{"compound": "bare Si(100), with buckled dimers (p(2×2))", "system": "C atom (bonded to 2 O and C, and to Si of the surface) of intact adsorbed CF3COOH, coverage 0.85 per nm²", "method": "r²SCAN on r²SCAN+rVV10 geometries", "remark": "at best metastable, as a reacted form is lower", "ground-state Bader charge of C [e]": 0.60, "Bader charge on C in the core-hole state, including the charge of the hole [e]": -0.17, "number of electrons gained by the adsorbate on core-hole formation from Bader analysis, which overestimates the charge transfer": 0.36}
{"compound": "amorphous HfO2 on monolayer WS2", "system": "O atom (bonded to 3 Hf at 2.00 to 2.11 Å; 3.8 Å from the defect's centre; 4.4 Å into the amorphous HfO2 from the interface) at an O dangling bond (backed by three Hf) (charge -1; 2.0 Å into the amorphous HfO2 from the interface) in a stack", "method": "PBEsol ΔSCF on HSE06+D3(BJ) geometries", "remark": "atoms' shifts narrowly missed their lab check; one small model of the interface", "O 1s XPS peak shift toward higher binding energy from the average position inside the amorphous HfO₂ before the defect is introduced [eV]": -0.12, "O 1s binding energy shift due to initial-state effects, relative to the line averaged over the interior of the amorphous HfO₂ before the defect is introduced [eV]": -0.15, "final-state relaxation component of the oxygen 1s photoemission shift from the average line inside the amorphous HfO₂ before the defect is introduced [eV]": 0.03}
{"compound": "Mg/Ta co-substituted wurtzite AlN with cation-site fractions of 25% Mg and 12.5% Ta", "system": "0 GPa, Al₃₀Mg₁₂Ta₆N₄₈ quasirandom supercell, single configuration, one polar domain", "method": "HSE06 hybrid DFT", "remark": "the same calculation in r2SCAN+rVV10 missed its lab check", "piezoelectric coefficient d33 [pm/V]": 13.3, "piezoelectric coefficient d31 [pm/V]": -4.6, "piezoelectric coefficient d15 [pm/V]": -2.7, "d33,f (clamped film, along c) [pm/V]": 8.84}
{"compound": "the gas-phase dissociative electron attachment e⁻ + MoOCl(OtBu) → MoOCl⁻ + OtBu", "method": "B2GP-PLYP-D3(BJ)//ωB97X-D3(BJ)", "remark": "not checked against measurements; a ground state's spin is unsure", "E_th (thermochemical, 0 K) [eV]": 2.98}
{"compound": "ligand exchange between [WO₂(HPO₄)(OH)₂(H₂O)]²⁻ and H₃PO₄ in water (yielding [WO₂(HPO₄)(H₂PO₄)(OH)(H₂O)]²⁻ + H₂O)", "system": "ligand, in any protonation state: phosphate", "method": "ωB97M-V/SMD//B3LYP-D4 with no outer waters", "remark": "not checked against measurements, and ωB97M-V/SMD's mean absolute error on binding constants is 8.1 log units", "common logarithm of the reaction equilibrium constant at 25 °C": 9.3, "standard-state reaction Gibbs free energy (25 °C) [kJ mol⁻¹]": -53.0}
{"compound": "amorphous In-Ga-Zn-O (In:Ga:Zn = 1:1:2)", "system": "Zn atom (bonded to 4 O; 3.44 Å from the defect) at interstitial H (charge -1; as H on metal; nearest metals Zn at 1.7 Å, In at 1.9 Å, Zn at 3.2 Å, Ga at 3.3 Å and Ga at 3.3 Å)", "method": "HSE06 on r²SCAN geometries", "remark": "such values missed their lab check; a learned potential made the glass; usually not the lowest form at this charge", "electric quadrupole interaction constant C_Q(⁶⁷Zn) [MHz]": 44.3}
{"compound": "Ga-Zn-O in the amorphous phase (Ga:Zn at. ratio 5:1)", "system": "O atom (bonded to 2 Ga; 2.85 Å from the defect) at interstitial H (charge -1; as H on metal; nearest metals Ga at 1.5 Å, Ga at 2.0 Å, Ga at 3.2 Å, Zn at 3.3 Å and Ga at 3.6 Å)", "method": "LAK on r²SCAN geometries", "remark": "such values missed their lab check; a learned potential made the glass; usually not the lowest form at this charge; includes a lasting rearrangement of the glass", "¹⁷O QCC (C_Q) [MHz]": -4.75}
{"compound": "fluorinated rutile SnO₂(110) surface (4.7 terminal and 4.7 bridging F per nm²) after adsorption of 3.1 HF per nm²", "system": "surface unit cell of 1.29 nm²", "method": "r²SCAN+rVV10", "remark": "a rebuilt layer, which a real surface needn't reach; sensitive to the slab's thickness", "mean Bader charge of added F bonded to 1 Sn [e]": -0.68, "mean F-Sn bond distance for added F coordinated to 1 Sn [Å]": 1.882}